Relaxed structures from a DFT study of interstitial C near the interface of Al2O3 on 4H-SiC(0001)

They can include metastable forms and reference structures, such as a clean host or a free molecule. Learned potentials proposed many of the starting structures, and made any amorphous part.

A periodic cell (Al50C76H4O81Si75, charge -2), relaxed in r2SCAN:
286
Lattice="11.0974 0 0 -0.4268 11.0892 0 0.2194 0.2714 24.2736" pbc="T T T"
C 8.17 0.767 0.125
C 4.296 4.389 0.123
C 3.383 7.501 0.106
C 10.325 3.059 0.226
C 7.323 3.707 0.212
C 6.501 6.61 0.194
C 0.419 8.187 0.216
C 8.665 8.884 0.249
C 5.573 9.594 0.174
C 0.045 0.074 0.292
C 5.173 1.48 0.31
C 2.574 10.456 0.281
C 2.21 2.326 0.375
C 1.295 5.218 0.385
C 9.463 5.95 0.429
Si 4.684 6.201 0.592
Si 6.474 0.224 0.814
Si 8.609 2.488 0.803
Si 5.619 3.236 0.839
Si 6.872 8.351 0.789
Si 0.461 1.823 0.892
Si 7.733 5.406 0.907
Si 1.703 7 0.88
Si 3.901 9.159 0.883
Si 0.858 9.879 0.89
Si 8.989 10.649 0.858
Si 3.486 1.055 0.982
Si 2.662 4.051 1.002
Si 9.895 7.673 1.004
Si 10.716 4.72 1.068
C 4.337 6.551 2.304
C 6.469 0.234 2.727
C 8.62 2.472 2.736
C 5.656 3.167 2.741
C 6.88 8.374 2.698
C 3.466 1.079 2.827
C 0.497 1.79 2.783
C 2.654 4.022 2.838
C 7.82 5.387 2.785
C 1.655 6.982 2.785
C 3.837 9.255 2.76
C 0.884 9.922 2.779
C 9.006 10.629 2.756
C 10.755 4.711 2.892
C 9.828 7.681 2.853
Si 5.132 7.905 3.321
Si 1.759 0.548 3.417
Si 9.879 1.262 3.399
Si 6.915 1.941 3.368
Si 3.945 2.805 3.444
Si 9.061 4.181 3.441
Si 3.039 5.787 3.38
Si 8.113 7.142 3.419
Si 2.16 8.685 3.407
Si 10.278 9.409 3.421
Si 7.298 10.092 3.376
Si 4.316 10.909 3.407
Si 0.953 3.5 3.462
Si 6.24 4.759 3.539
C 5.02 5.965 3.519
Si 0.022 6.474 3.471
C 1.763 0.539 5.312
C 9.881 1.265 5.303
C 6.903 1.966 5.288
C 3.922 2.778 5.334
C 0.929 3.481 5.341
C 9.05 4.202 5.334
C 2.951 5.736 5.308
C 8.133 7.167 5.32
C 5.152 8.024 5.274
C 2.175 8.678 5.314
C 10.291 9.412 5.314
C 7.315 10.122 5.282
C 4.316 10.907 5.304
C 6.157 4.844 5.418
C 0.03 6.456 5.351
Si 4.776 6.184 5.551
Si 6.461 0.258 5.916
Si 3.474 1.046 5.928
Si 0.488 1.764 5.939
Si 8.593 2.486 5.933
Si 2.629 4.021 5.938
Si 9.843 7.683 5.936
Si 6.845 8.411 5.921
Si 3.887 9.178 5.937
Si 0.905 9.899 5.934
Si 9.008 10.633 5.921
Si 5.645 3.199 5.981
Si 10.743 4.716 5.953
Si 7.778 5.433 5.986
Si 1.745 6.953 5.959
C 6.447 0.268 7.815
C 3.467 1.03 7.823
C 0.487 1.762 7.831
C 8.582 2.495 7.831
C 2.627 3.989 7.832
C 10.733 4.72 7.845
C 4.761 6.201 7.765
C 1.756 6.946 7.848
C 9.866 7.693 7.824
C 6.871 8.414 7.822
C 3.881 9.167 7.839
C 0.906 9.895 7.828
C 9.007 10.639 7.816
C 5.62 3.224 7.859
C 7.769 5.467 7.858
Si 8.14 0.767 8.445
Si 5.179 1.511 8.45
Si 10.293 2.988 8.447
Si 4.346 4.506 8.419
Si 6.439 6.677 8.438
Si 3.495 7.411 8.425
Si 8.572 8.91 8.448
Si 10.723 11.12 8.44
Si 2.202 2.268 8.451
Si 7.322 3.756 8.472
Si 1.347 5.215 8.461
Si 9.457 5.974 8.471
Si 0.478 8.168 8.462
Si 5.594 9.635 8.466
Si 2.61 10.398 8.462
C 8.117 0.766 10.35
C 5.177 1.528 10.325
C 10.275 2.977 10.338
C 4.335 4.473 10.341
C 9.472 5.992 10.345
C 8.574 8.923 10.335
C 10.724 11.108 10.331
C 2.201 2.269 10.373
C 7.33 3.78 10.393
C 1.339 5.196 10.375
C 6.474 6.683 10.356
C 3.461 7.428 10.356
C 0.485 8.158 10.367
C 5.585 9.635 10.386
C 2.607 10.414 10.377
Si 0.478 1.751 10.914
Si 8.556 2.487 10.907
Si 5.623 3.255 10.924
Si 2.635 3.995 10.948
Si 4.766 6.203 10.947
Si 8.994 10.643 10.916
Si 6.403 0.273 10.996
Si 3.488 1.054 10.974
Si 10.707 4.719 10.957
Si 7.795 5.526 11.043
Si 1.762 6.911 10.967
Si 9.863 7.714 10.978
Si 6.873 8.399 11.006
Si 3.873 9.144 10.963
Si 0.905 9.878 10.962
H 0.503 1.698 12.391
H 4.722 6.175 12.445
O 10.614 4.669 12.545
O 6.177 0.325 12.633
O 8.429 2.425 12.575
O 5.614 3.193 12.607
O 2.776 4.016 12.641
O 1.835 6.868 12.644
O 9.749 7.898 12.639
O 6.912 8.264 12.611
O 3.735 9.241 12.628
O 0.879 9.696 12.616
O 9.067 10.734 12.556
O 3.631 1.152 12.661
O 8.037 5.671 12.69
Al 4.237 10.819 13.48
Al 4.02 2.921 13.561
Al 8.124 7.428 13.569
Al 9.551 1.077 13.742
Al 9.343 4.158 13.65
Al 2.01 8.501 13.675
Al 10.153 9.457 13.696
Al 6.903 2.377 13.763
Al 2.547 5.447 13.918
O 10.307 2.654 14.138
O 10.463 11.149 14.419
O 7.953 1.044 14.62
O 7.733 3.785 14.604
O 8.69 8.919 14.629
O 2.708 10.157 14.613
O 5.136 1.979 14.656
O 3.931 4.422 14.734
O 2.868 7.11 14.741
O 0.465 8.792 14.791
O 2.013 1.699 14.89
Al 1.079 11.069 14.867
Al 0.691 2.832 15.048
O 1.261 4.579 14.965
O 9.755 5.269 15.05
O 5.142 10.472 15.145
O 7.603 6.834 15.245
Al 7.93 5.154 15.734
Al 6.67 11.2 15.785
Al 0.131 5.52 15.98
Al 3.814 9.634 16.079
Al 8.123 8.4 16.228
Al 4.724 1.409 16.258
Al 4.429 4.426 16.421
Al 2.828 7.189 16.498
O 10.934 2.43 16.628
O 0.963 6.92 16.635
Al 0.352 8.645 16.618
O 0.569 10.703 16.618
O 6.219 4.407 16.764
O 4.52 8.017 16.833
O 6.384 1.402 16.903
O 2.307 8.912 16.878
O 7.351 10.031 16.898
O 3.456 11.147 17.027
O 4.036 2.808 17.141
O 9.678 8.475 17.158
O 8.878 5.094 17.315
O 3.238 5.559 17.276
Al 0.209 0.979 17.548
O 0.334 4.734 17.64
Al 6.826 2.97 17.707
O 7.261 7.459 17.72
Al 10.019 3.603 17.753
Al 1.901 10.49 17.856
O 8.509 2.659 18.087
Al 5.599 7.793 18.235
O 1.822 1.154 18.351
Al 1.863 5.198 18.427
Al 8.621 6.502 18.364
O 9.627 11.262 18.52
Al 3.264 2.15 18.588
O 0.557 9.082 18.598
Al 7.101 10.335 18.681
O 5.515 9.516 18.87
Al 9.878 9.097 18.993
O 10.612 2.649 19.229
O 2.362 3.588 19.212
Al 9.128 1.489 19.399
O 6.136 3.481 19.364
O 9.813 7.25 19.42
O 2.625 10.104 19.391
O 7.355 0.834 19.54
O 4.596 1.21 19.451
O 5.339 6.489 19.549
O 8.153 9.304 19.597
O 1.67 6.461 19.692
Al 4.276 10.487 19.667
O 8.115 5.516 19.754
Al 1.754 8.437 19.809
Al 6.45 5.141 19.961
Al 0.988 2.862 20.115
Al 5.896 2.062 20.46
O 3.402 8.2 20.479
Al 9.42 6.288 20.923
O 10.172 9.752 20.884
O 1.488 1.383 21.023
Al 4.363 6.957 21.115
O 9.596 1.194 21.195
O 0.658 4.199 21.189
Al 1.489 5.825 21.449
Al 8.514 9.2 21.402
O 4.515 10.36 21.427
Al 11.127 0.281 21.484
O 1.324 9.074 21.482
O 4.389 2.553 21.581
O 3.4 5.485 21.596
O 11.002 6.843 21.739
O 8.262 7.412 21.671
O 7.186 2.344 21.788
O 6.451 5.15 21.782
O 5.705 7.895 21.887
O 9.241 4.694 22.008
Al 2.982 9.404 21.974
O 7.265 10.375 21.954
Al 2.944 1.456 22.126
Al 8.251 0.955 22.394
Al 7.649 3.96 22.531
Al 5.75 9.621 22.492
Al 3.919 4.056 22.605
Al 6.891 6.791 22.56
Al 0.006 8.494 22.572
Al 10.834 4.212 22.754
O 3.379 8.031 22.967
O 2.708 10.974 23.002
O 0.357 0.36 23.134
O 9.375 9.136 23.092
O 2.565 2.83 23.161
O 1.224 5.266 23.222
H 5.361 1.73 23.49
H 9.746 6.282 23.616

A periodic cell (Al50C76H4O81Si75, charge +2), relaxed in r2SCAN:
286
Lattice="11.0974 0 0 -0.4268 11.0892 0 0.2194 0.2714 24.2736" pbc="T T T"
C 8.161 0.771 0.122
C 4.252 4.35 0.05
C 6.499 6.63 0.137
C 3.362 7.515 0.084
C 10.311 3.054 0.218
C 7.301 3.717 0.204
Si 4.678 6.154 0.177
C 0.409 8.183 0.207
C 5.567 9.603 0.162
C 0.041 0.061 0.289
C 5.161 1.491 0.318
C 8.653 8.886 0.263
C 2.569 10.449 0.259
C 2.196 2.309 0.366
C 1.269 5.208 0.367
C 9.436 5.953 0.438
Si 6.474 0.241 0.798
Si 8.595 2.49 0.787
Si 5.606 3.241 0.815
Si 1.674 6.986 0.83
Si 6.867 8.385 0.768
Si 0.44 1.811 0.88
Si 7.712 5.407 0.888
Si 3.908 9.175 0.857
Si 0.857 9.869 0.877
Si 8.984 10.658 0.853
Si 3.474 1.045 0.969
Si 2.615 4.032 0.972
Si 10.684 4.709 1.048
Si 9.891 7.675 0.989
C 4.647 6.217 1.94
C 6.458 0.268 2.727
C 8.591 2.498 2.73
C 6.893 8.409 2.72
C 3.46 1.04 2.821
C 0.483 1.776 2.779
C 5.589 3.255 2.752
C 2.62 4.004 2.841
C 7.72 5.451 2.797
C 1.753 6.946 2.771
C 9.866 7.685 2.848
C 3.881 9.167 2.766
C 0.912 9.898 2.777
C 9.019 10.645 2.757
C 10.715 4.719 2.884
C 4.771 6.205 3.183
Si 1.746 0.532 3.428
Si 9.862 1.279 3.406
Si 6.892 1.989 3.376
Si 9.007 4.203 3.447
Si 8.157 7.184 3.438
Si 2.175 8.673 3.433
Si 10.295 9.42 3.43
Si 7.325 10.154 3.392
Si 4.328 10.902 3.417
Si 3.905 2.759 3.457
Si 0.892 3.473 3.469
Si 6.154 4.837 3.541
Si 2.866 5.687 3.55
Si 0.035 6.46 3.471
Si 5.23 8.114 3.504
C 1.755 0.536 5.315
C 9.866 1.283 5.304
C 6.877 2.007 5.287
C 3.899 2.758 5.336
C 0.911 3.488 5.344
C 9.008 4.226 5.332
C 0.055 6.455 5.347
C 8.153 7.19 5.325
C 2.187 8.667 5.323
C 10.296 9.42 5.316
C 7.31 10.142 5.292
C 4.319 10.886 5.307
C 6.04 4.954 5.377
C 3.021 5.715 5.384
C 5.181 7.957 5.353
Si 6.456 0.282 5.938
Si 9.014 10.649 5.943
Si 3.46 1.025 5.952
Si 0.475 1.76 5.96
Si 8.579 2.501 5.952
Si 5.608 3.22 5.98
Si 2.61 3.966 5.992
Si 10.722 4.722 5.971
Si 7.756 5.47 5.986
Si 4.752 6.211 5.99
Si 1.742 6.963 6
Si 9.867 7.697 5.957
Si 6.901 8.435 5.978
Si 3.878 9.181 5.979
Si 0.902 9.904 5.957
C 6.446 0.282 7.817
C 3.465 1.03 7.829
C 0.482 1.764 7.836
C 8.573 2.507 7.833
C 5.611 3.25 7.846
C 10.721 4.724 7.845
C 7.743 5.476 7.846
C 9.868 7.697 7.827
C 6.878 8.426 7.847
C 0.909 9.894 7.835
C 9.008 10.648 7.822
C 2.618 3.985 7.857
C 4.751 6.212 7.852
C 1.759 6.942 7.864
C 3.887 9.167 7.854
Si 8.142 0.777 8.466
Si 5.176 1.52 8.463
Si 2.191 2.258 8.483
Si 10.285 2.99 8.466
Si 7.317 3.762 8.494
Si 4.329 4.479 8.484
Si 1.33 5.212 8.494
Si 9.449 5.978 8.482
Si 6.467 6.698 8.502
Si 3.465 7.442 8.5
Si 0.473 8.172 8.488
Si 8.586 8.925 8.477
Si 5.599 9.654 8.498
Si 2.606 10.405 8.49
Si 10.723 11.123 8.463
C 5.176 1.54 10.325
C 10.272 2.979 10.341
C 9.461 5.995 10.343
C 8.576 8.931 10.346
C 10.728 11.11 10.341
C 8.119 0.774 10.355
C 2.199 2.269 10.383
C 7.322 3.788 10.397
C 4.328 4.48 10.367
C 1.332 5.197 10.386
C 6.468 6.694 10.377
C 3.458 7.434 10.386
C 0.484 8.157 10.373
C 5.586 9.646 10.393
C 2.609 10.415 10.384
Si 0.475 1.754 10.934
Si 8.554 2.495 10.927
Si 8.998 10.652 10.939
Si 6.407 0.286 11.011
Si 3.488 1.056 10.992
Si 5.621 3.257 10.957
Si 2.623 3.994 10.98
Si 10.695 4.721 10.97
Si 4.765 6.21 10.989
Si 1.751 6.911 10.998
Si 9.86 7.716 10.995
Si 6.875 8.417 11.03
Si 3.877 9.158 10.995
Si 0.906 9.877 10.982
Si 7.792 5.531 11.068
H 0.505 1.707 12.407
H 4.732 6.182 12.478
O 6.181 0.335 12.636
O 8.429 2.442 12.581
O 5.603 3.194 12.622
O 10.597 4.675 12.551
O 9.752 7.896 12.643
O 6.91 8.283 12.625
O 3.751 9.252 12.643
O 0.887 9.683 12.623
O 9.076 10.743 12.569
O 3.629 1.146 12.663
O 2.765 4.012 12.653
O 8.018 5.693 12.695
O 1.831 6.865 12.656
Al 4.25 10.829 13.504
Al 3.996 2.904 13.598
Al 8.123 7.439 13.584
Al 9.354 4.139 13.678
Al 2.004 8.49 13.706
Al 10.178 9.448 13.718
Al 9.571 1.066 13.772
Al 6.906 2.378 13.78
Al 2.552 5.444 13.945
O 10.327 2.647 14.142
O 10.503 11.146 14.418
O 7.966 1.044 14.621
O 7.74 3.783 14.612
O 8.701 8.932 14.628
O 2.711 10.163 14.627
O 5.143 1.959 14.655
O 3.935 4.418 14.737
O 2.875 7.109 14.745
O 0.468 8.746 14.796
O 2.057 1.737 14.875
Al 1.116 11.111 14.878
O 1.264 4.587 14.972
Al 0.709 2.843 15.057
O 9.758 5.271 15.057
O 5.15 10.474 15.156
O 7.611 6.844 15.252
Al 7.929 5.16 15.736
Al 6.688 11.19 15.782
Al 0.133 5.528 15.982
Al 3.824 9.631 16.085
Al 8.144 8.403 16.223
Al 4.745 1.391 16.263
Al 4.446 4.426 16.419
Al 2.851 7.183 16.501
O 10.954 2.415 16.63
Al 0.38 8.633 16.615
O 0.601 10.711 16.616
O 0.989 6.905 16.668
O 6.236 4.415 16.762
O 4.542 8.018 16.81
O 6.403 1.386 16.907
O 2.325 8.904 16.898
O 7.374 10.03 16.902
O 4.06 2.804 17.13
O 3.478 11.137 17.059
O 9.702 8.47 17.151
O 8.877 5.075 17.319
O 3.263 5.559 17.279
Al 0.227 0.968 17.549
O 0.331 4.723 17.637
Al 6.853 2.965 17.668
Al 10.024 3.589 17.74
O 7.303 7.466 17.723
Al 1.911 10.486 17.874
O 8.524 2.627 18.071
Al 5.637 7.795 18.18
Al 8.666 6.501 18.343
O 1.83 1.16 18.376
Al 1.865 5.2 18.393
O 9.664 11.239 18.55
Al 3.28 2.159 18.567
O 0.568 9.101 18.603
Al 7.114 10.335 18.672
O 5.537 9.5 18.868
Al 9.887 9.103 18.953
O 10.608 2.644 19.237
O 2.383 3.597 19.205
O 6.177 3.462 19.346
O 4.61 1.218 19.438
Al 9.146 1.483 19.39
O 9.838 7.266 19.414
O 2.639 10.099 19.419
O 5.382 6.46 19.49
O 7.36 0.827 19.567
O 8.184 9.333 19.606
Al 4.295 10.506 19.611
O 1.672 6.454 19.681
O 8.159 5.52 19.755
Al 1.76 8.417 19.782
Al 6.499 5.114 19.903
Al 1.009 2.845 20.075
Al 5.945 2.028 20.409
O 3.408 8.169 20.474
Al 9.445 6.293 20.894
O 1.487 1.374 21.032
Al 4.396 6.897 20.962
O 10.199 9.715 20.974
O 9.6 1.178 21.208
O 0.681 4.179 21.18
Al 1.474 5.827 21.411
Al 8.515 9.212 21.389
O 4.523 10.363 21.391
Al 11.136 0.284 21.481
O 1.345 9.047 21.465
O 4.384 2.532 21.571
O 3.409 5.499 21.592
O 8.283 7.426 21.649
O 7.18 2.334 21.8
O 6.464 5.145 21.753
O 11.001 6.833 21.751
O 5.653 7.847 21.896
Al 2.998 9.412 21.891
O 9.243 4.692 22.021
O 7.255 10.356 21.97
Al 2.955 1.429 22.094
Al 8.242 0.943 22.37
Al 7.655 3.948 22.496
Al 3.87 4.012 22.517
Al 6.916 6.782 22.465
Al -0.02 8.533 22.501
Al 5.729 9.607 22.452
Al 10.838 4.181 22.715
O 3.351 8.146 23.013
O 2.744 10.965 23.01
O 0.383 0.312 23.141
O 9.339 9.124 23.129
O 2.556 2.79 23.163
O 1.226 5.238 23.217
H 5.354 1.764 23.496
H 9.709 6.27 23.622

A periodic cell (Al50C76H4O81Si75, charge +2), relaxed in HSE06:
286
Lattice="11.0974 0 0 -0.4268 11.0892 0 0.2194 0.2714 24.2736" pbc="T T T"
C 8.169 0.796 0.123
C 0.365 8.281 0.142
C 10.313 3.075 0.203
C 7.31 3.749 0.219
C 4.288 4.439 0.174
C 1.285 5.213 0.201
C 6.485 6.656 0.246
C 5.569 9.634 0.189
C 0.042 0.099 0.301
C 5.169 1.523 0.33
Si 1.672 7.045 0.346
C 8.64 8.921 0.259
C 2.58 10.484 0.283
C 2.213 2.344 0.377
C 9.455 5.993 0.421
C 3.443 7.51 0.387
Si 6.484 0.275 0.809
Si 8.598 2.517 0.788
Si 4.756 6.171 0.778
Si 6.874 8.405 0.807
Si 0.453 1.849 0.878
Si 5.611 3.272 0.854
Si 7.732 5.448 0.906
Si 3.917 9.239 0.918
Si 0.868 9.921 0.884
Si 8.988 10.686 0.865
Si 3.486 1.083 0.996
Si 2.64 4.076 0.969
Si 10.7 4.743 0.993
Si 9.879 7.717 0.97
C 1.224 6.795 2.297
C 6.487 0.31 2.73
C 8.594 2.509 2.723
C 4.791 6.229 2.725
C 6.892 8.456 2.726
C 3.477 1.065 2.841
C 0.494 1.815 2.777
C 5.607 3.275 2.762
C 2.616 4.053 2.838
C 10.687 4.688 2.849
C 7.749 5.473 2.795
C 9.825 7.737 2.837
C 3.94 9.251 2.795
C 0.924 9.927 2.79
C 9.031 10.671 2.765
C 2.155 7.111 3.079
Si 1.753 0.587 3.435
Si 9.872 1.306 3.405
Si 6.898 2.031 3.38
Si 3.92 2.787 3.444
Si 8.973 4.199 3.436
Si 6.061 4.984 3.411
Si 8.116 7.218 3.424
Si 5.206 7.966 3.397
Si 10.298 9.454 3.447
Si 7.325 10.174 3.397
Si 4.383 10.958 3.438
Si 0.912 3.513 3.476
Si 3.249 5.636 3.548
Si -0.213 6.395 3.5
Si 2.29 8.933 3.545
C 1.766 0.569 5.318
C 9.879 1.31 5.301
C 6.892 2.04 5.283
C 3.909 2.788 5.324
C 0.924 3.521 5.343
C 9.018 4.25 5.319
C 6.036 5.004 5.302
C 0.062 6.477 5.32
C 8.163 7.219 5.309
C 5.184 7.958 5.296
C 10.31 9.449 5.323
C 7.319 10.172 5.291
C 4.342 10.922 5.317
C 3.078 5.731 5.375
C 2.207 8.73 5.372
Si 6.477 0.319 5.939
Si 3.479 1.059 5.949
Si 8.589 2.528 5.946
Si 5.625 3.276 5.941
Si 7.744 5.492 5.945
Si 6.891 8.457 5.946
Si 9.019 10.678 5.941
Si 0.484 1.793 5.958
Si 2.629 3.996 5.985
Si 10.726 4.736 5.968
Si 4.791 6.242 5.977
Si 1.777 6.976 5.962
Si 9.866 7.729 5.953
Si 3.935 9.204 5.977
Si 0.904 9.95 5.982
C 6.461 0.311 7.814
C 3.478 1.058 7.821
C 0.494 1.79 7.832
C 8.585 2.533 7.824
C 5.625 3.282 7.817
C 2.629 4.01 7.848
C 10.731 4.75 7.834
C 7.75 5.5 7.816
C 4.768 6.239 7.842
C 1.77 6.963 7.83
C 9.879 7.719 7.814
C 6.886 8.452 7.821
C 3.909 9.193 7.847
C 0.919 9.924 7.843
C 9.02 10.675 7.816
Si 5.191 1.554 8.444
Si 8.154 0.805 8.46
Si 2.204 2.284 8.474
Si 10.295 3.014 8.455
Si 7.327 3.791 8.473
Si 4.345 4.507 8.465
Si 1.342 5.236 8.48
Si 9.452 6 8.462
Si 6.48 6.725 8.48
Si 3.48 7.465 8.479
Si 0.485 8.193 8.471
Si 8.591 8.949 8.458
Si 5.617 9.68 8.488
Si 2.625 10.431 8.481
Si 10.732 11.151 8.463
C 8.13 0.797 10.347
C 5.189 1.566 10.307
C 10.283 3 10.325
C 4.343 4.503 10.347
C 9.469 6.016 10.323
C 8.586 8.952 10.326
C 10.74 11.132 10.335
C 2.211 2.292 10.37
C 7.335 3.813 10.377
C 1.339 5.218 10.374
C 6.48 6.719 10.352
C 3.466 7.458 10.364
C 0.495 8.175 10.352
C 5.601 9.67 10.38
C 2.622 10.439 10.373
Si 0.486 1.777 10.919
Si 8.566 2.518 10.912
Si 5.637 3.281 10.934
Si 9.009 10.67 10.923
Si 6.416 0.31 10.996
Si 3.503 1.081 10.976
Si 2.639 4.017 10.96
Si 10.697 4.739 10.954
Si 7.798 5.557 11.047
Si 4.777 6.235 10.96
Si 1.763 6.933 10.981
Si 9.868 7.736 10.972
Si 6.888 8.436 11.012
Si 3.891 9.181 10.975
Si 0.918 9.893 10.969
H 0.516 1.734 12.391
H 4.749 6.211 12.448
O 10.578 4.671 12.531
O 6.186 0.361 12.622
O 3.647 1.172 12.647
O 8.442 2.46 12.566
O 5.627 3.208 12.598
O 2.794 4.03 12.634
O 1.842 6.883 12.636
O 9.755 7.908 12.618
O 6.92 8.3 12.605
O 3.772 9.275 12.62
O 0.897 9.681 12.605
O 9.084 10.745 12.551
O 8.005 5.726 12.669
Al 4.249 10.845 13.481
Al 4.043 2.924 13.564
Al 8.12 7.434 13.558
Al 9.371 4.09 13.668
Al 2.004 8.487 13.688
Al 10.173 9.438 13.699
Al 9.579 1.04 13.768
Al 6.917 2.367 13.759
Al 2.562 5.422 13.941
O 10.344 2.613 14.127
O 10.493 11.115 14.417
O 7.972 1.031 14.608
O 5.165 1.974 14.639
O 7.753 3.771 14.593
O 8.7 8.914 14.616
O 2.714 10.141 14.608
O 3.945 4.401 14.729
O 2.875 7.085 14.73
O 0.471 8.756 14.779
O 2.044 1.676 14.894
Al 1.098 11.06 14.896
O 1.276 4.544 14.957
Al 0.718 2.793 15.055
O 9.775 5.214 15.058
O 7.641 6.821 15.24
O 5.127 10.514 15.162
Al 7.966 5.139 15.719
Al 6.696 11.184 15.778
Al 0.148 5.479 15.972
Al 3.804 9.623 16.073
Al 4.761 1.349 16.229
Al 8.152 8.375 16.21
Al 4.455 4.38 16.41
Al 2.841 7.158 16.484
O 10.956 2.366 16.619
O 0.977 6.875 16.636
Al 0.376 8.605 16.593
O 0.584 10.682 16.639
O 6.237 4.38 16.762
O 4.524 8.02 16.823
O 2.296 8.876 16.848
O 6.414 1.372 16.904
O 7.355 10.002 16.895
O 4.075 2.754 17.123
O 9.705 8.446 17.144
O 3.462 11.124 17.053
O 8.887 5.051 17.322
O 3.267 5.528 17.258
Al 0.228 0.949 17.595
O 0.346 4.675 17.622
Al 6.856 2.948 17.68
Al 10.039 3.544 17.724
O 7.298 7.44 17.712
Al 1.91 10.42 17.871
O 8.532 2.616 18.103
Al 5.638 7.784 18.177
O 1.846 1.077 18.429
Al 1.883 5.14 18.375
Al 8.648 6.469 18.352
Al 3.301 2.081 18.549
O 9.644 11.174 18.544
O 0.562 9.07 18.638
Al 7.112 10.314 18.67
Al 9.87 9.085 18.93
O 5.55 9.463 18.911
O 10.668 2.519 19.17
O 2.4 3.531 19.176
O 2.724 9.907 19.332
Al 9.15 1.434 19.388
O 6.166 3.452 19.355
O 9.795 7.259 19.432
O 4.601 1.159 19.5
O 5.37 6.466 19.512
O 7.363 0.806 19.565
O 1.673 6.402 19.646
O 8.177 9.314 19.612
Al 4.304 10.449 19.669
O 8.133 5.508 19.768
Al 1.747 8.395 19.832
Al 6.479 5.106 19.928
Al 1.04 2.776 20.052
Al 5.944 2.032 20.433
O 3.286 8.034 20.704
Al 9.397 6.308 20.924
Al 4.401 6.816 21.011
O 10.173 9.696 21.014
O 1.527 1.352 21.073
O 0.614 4.131 21.097
O 9.622 1.165 21.204
Al 1.469 5.751 21.348
Al 8.472 9.194 21.393
O 4.464 10.25 21.449
Al 11.159 0.268 21.506
O 1.333 9.153 21.5
O 4.445 2.521 21.617
O 3.414 5.407 21.572
O 11.013 6.857 21.736
O 8.198 7.409 21.692
O 7.207 2.343 21.797
O 6.418 5.146 21.78
O 9.224 4.703 22.021
O 5.562 7.841 21.995
Al 2.984 9.274 22.043
O 7.234 10.374 21.959
Al 3.012 1.414 22.125
Al 8.259 0.952 22.373
Al -0.088 8.597 22.442
Al 7.64 3.963 22.515
Al 5.744 9.61 22.493
Al 3.962 4.033 22.598
Al 6.829 6.78 22.582
Al 10.808 4.125 22.66
O 1.224 5.106 23.113
O 9.281 9.136 23.134
O 2.773 10.929 23.066
O 0.366 0.324 23.166
O 2.652 2.779 23.203
O 3.127 7.888 23.254
H 5.363 1.792 23.51
H 9.726 6.306 23.606
